First-principles data

## Al2Pd2Sc (C2/m)
HSE06 results
electronic DOS in a window of about ±0.2 eV centered on the Fermi energy: 0.286 states/eV per atom

## Al2CaTe4 (P4/nbm), +1% biaxial strain parallel to (001)
r2SCAN results
unit cell dimension a: 8.241 Å
c-axis lattice parameter: 6.708 Å
calculated density: 4.406 g/cm³
average distance from each atom to its closest neighbor: 2.746 Å
shortest Al nearest-neighbour distance: 2.621 Å
maximum distance from Al to its first-shell neighbors: 2.651 Å

## AgPY (P-6m2)
LDA results
electronic DOS in a window of about ±0.2 eV centered on the Fermi energy: 0.525 states/eV per atom
mean magnitude of the group velocity on the Fermi surface: 4.455 10⁵ m/s

## MoIr (P4/mmm)
LDA results
resistivity–mean free path product in the basal plane: 6.717 10⁻¹⁶ Ω m²
ρλ along the c-axis: 8.448 10⁻¹⁶ Ω m²